First-principles data

Task: estimate the DFT-r2SCAN result for hexagonal Sc₃Pd₅Ag [P6₃/mcm].
Answer: L* 70, a* 2, yellowness (b*) -3 and CIE 1976 a,b chroma 3

Q: What does DFT-r2SCAN give for Mo3Zn3C [Fd-3m]?
A: The L* is 78, the a* is 0.00, the yellowness (b*) is 0.00 and the CIE 1976 a,b chroma is 0.00.

Task: estimate the DFT-r2SCAN result for Ti5NiPd4 [P4/mmm].
Answer: L* 75, a* 3, yellowness (b*) 3 and CIE 1976 a,b chroma 5

Q: What does DFT-r2SCAN give for tetragonal LaYB₁₂ [P4/mmm]?
A: The L* is 48, the a* is -10, the yellowness (b*) is -17 and the CIE 1976 a,b chroma is 20.